DFT results

With GGA-PBEsol, we obtain for the band of the antisymmetric Mo-Cl stretch of Cl bonded to Mo (the lower in wavenumber of 2 such; one mode per cell) at the reacting site before the step O-MoCl4* + AlEt3 → O-MoEtCl3* + AlEt2Cl (earlier: MoCl5 binds at O-H and loses Cl as HCl) on (101)-oriented alpha-cristobalite SiO2 with 4.9 Q3 Si-OH surface sites per nm² (1.6 nm² cell) (remark: such values missed their lab check in r2SCAN+rVV10; less sure, as it couples to atoms that were held) a harmonic wavenumber of 384 cm-1.
With r2SCAN+rVV10, we obtain for the band of the wag of NH2 bonded to Hf and Si (the 3rd highest in wavenumber of 4 such; one mode per cell) at the reacting site after the step N-H* + HfI4 → N-HfI3* + HI on NH2/NH-terminated β-Si3N4(0001) (6.0 NH2 nm⁻², 6.0 NH nm⁻²) (1.5 nm² cell) (remark: such values missed their lab check in r2SCAN+rVV10; the product may have lower forms) a harmonic wavenumber of 921 cm-1.